Calculated properties

With r2SCAN+rVV10, we obtain for adsorbed CO$_{2}$ on clean MgO(100) (molecular adsorbate, areal density 0.71 nm⁻²) a shortest O-Mg bond length between adsorbate and surface of 2.14 angstrom, a shortest C-O bond length between adsorbate and surface of 1.43 angstrom and a maximum adsorption-induced C–O bond length change of 0.084 angstrom.